compound; space group; system; theory; result
CaBaO2; Pnma; -; GW (G0W0 from r²SCAN); "calculated min. direct gap 4.86 eV; Z_VBM 0.76; quasiparticle weight at the conduction band minimum 0.84; calculated band gap including spin-orbit coupling 4.86 eV; calculated E_g^dir (with SOC) 4.86 eV"
PdNiCuSe4; Imma; -; DFT (r2SCAN); "occupation n_4p per Se atom 4.5; normalized first moment of the occupied Se 4p projected density of states about E_F -3.65 eV"
TlCuUTe3; Cmcm; -; r²SCAN+rVV10; saturation magnetic polarisation J_s 0.13 T
ScMgTl2; P4/mmm; -; DFT (r2SCAN); "average Bader volume per Sc atom 13.6 Å³; average Bader volume per Mg atom 8.2 Å³; average Bader volume per Tl atom 34.7 Å³"
IrRu7O16; Immm; -; DFT (r2SCAN); "ω_p 2.25 eV; rms electron group velocity at E_F 2.43 ×10⁵ m/s; product of resistivity and mean free path 26.5 ×10⁻¹⁶ Ω m²; lowest plasma frequency ω_p 2.23 eV; ω_p,max 2.27 eV; product of resistivity and electron mean free path along the most favourable axis 24.9 ×10⁻¹⁶ Ω m²"
K3Rb2CsF6; C2/m; -; DFT (r2SCAN); "occupation n_5p per Cs atom 5.9; occupied Cs 5p band center relative to the valence band maximum -5.16 eV; occupation n_4p per Rb atom 6.0; occupied Rb 4p band center relative to the valence band maximum -7.59 eV; occupation n_3p per K atom 6.0; occupied K 3p band center relative to the valence band maximum -9.94 eV"
RuBaOF4; Pbcm; -; r²SCAN shifted to the HSE06 gap; "refractive index n_a at 589 nm 1.84; refractive index at 589 nm for light polarized along b 4.20; index of refraction along c at a wavelength of 589 nm 5.85"
SrLi2GeO2S2; C2; -; r²SCAN shifted to the HSE06 gap; "threshold energy for direct absorption of 1 per micrometer 4.78 eV; calculated optical absorption onset relative to E_g 0.05 eV; threshold energy for direct absorption of 10 per micrometer 5.19 eV; α at 589 nm (direct transitions only) 0.00 per μm; theoretical maximum power conversion efficiency of a 0.5 μm thick solar cell from direct absorption 0.0 %"
Mg2BaSb2; P-3m1; -; r²SCAN+rVV10; "elastic constant C11 78.5 GPa; elastic constant C12 23.2 GPa; elastic constant C13 22.7 GPa; elastic constant C33 74.8 GPa; elastic constant C44 31.2 GPa; elastic constant C14 8.0 GPa"
AcGaP2O8; P-3; -; DFT (r2SCAN); "occupation n_4s per Ga atom 0.5; occupied Ga 4s band center relative to the valence band maximum -7.46 eV; occupation n_4p per Ga atom 0.8; occupied Ga 4p band center relative to the valence band maximum -5.34 eV; occupation n_6d per Ac atom 1.0; occupied Ac 6d band center relative to the valence band maximum -2.77 eV"
EuZnSb2; P4/nmm; 121Sb Mössbauer spectrum; r²SCAN+rVV10; ⟨δ⟩ relative to InSb -0.24 mm/s
Pd3NiSr2Sb4; P-4m2; -; hybrid DFT (HSE06); calculated band gap including spin-orbit coupling 0.00 eV